Simulation summary

MnNF (Pmn2_1) (+2% strain along [001], no Poisson relaxation) was studied in GGA-PBEsol, where its density of electronic states g(E) within roughly 0.4 eV on either side of the Fermi level equals 0.541 states/eV per atom, its spin polarisation of the electronic states near the Fermi level equals -32.52 %, its maximum atom-resolved spin moment equals 2.943 μ_B, its ΔE vs. the undeformed cell equals 0.881 meV atom⁻¹ and its applied uniaxial stress (σ > 0 for tension) equals 1.918 GPa. Ta3WSi2 (C2) was studied in AM05, where its density of electronic states g(E) within roughly 0.4 eV on either side of the Fermi level equals 0.629 states/eV per atom.